Au4Ag4Ge (I4/mmm, No. 139); r2SCAN; formation energy per atom: 0.01 eV atom⁻¹
In7P6Sb (Cm); BEEF-vdW (remark: doubtful: it includes the strain energy of another functional's geometry); formation energy per atom: -0.17 eV atom⁻¹
K2TaBr6 (Fm-3m, No. 225); LDA; volume: 28.4 Å^3/atom
Zr2Si (I4/mcm, No. 140), -0.75% uniaxial strain along [001]; HSE06; computed electronic band gap: 0.00 eV; vs lab value: unstrained Zr2Si (tetragonal, I4/mcm): band gap = 0 eV (metallic, no gap)